Computed values

InGaZnO₄ (amorphous), O atom (bonded to 1 In, 1 Ga and 1 Zn; to 1 In, 2 Ga and 1 Zn without the defect; 2.74 Å from the defect) at an O vacancy (charge +2; the missing O was bonded to 2 Ga and 1 Zn; nearest metals Zn at 1.9 Å, Ga at 2.1 Å, Ga at 2.7 Å, In at 3.6 Å and Ga at 3.8 Å) | HSE06 on r2SCAN geometries (remark: such values missed their lab check; a learned potential made the glass; includes a lasting rearrangement of the glass) | ¹⁷O quadrupolar coupling constant C_Q: -3.48 MHz
bare α-quartz SiO2(0001), closed by siloxane bridges, band of the rock of CH2 bonded to C and N (mixed with the rock of CH3 bonded to C; 2 modes per cell) at the reacting site after the step Hf(NEtMe)4 → Hf(NEtMe)3* + NEtMe*, lateral cell size 1.4 nm² | r2SCAN+rVV10 (remark: such values missed their lab check in r2SCAN+rVV10; the product may have lower forms) | lower end of the band's harmonic frequency range: 801 cm⁻¹ | harmonic wavenumber of the highest mode in the band: 829 cm⁻¹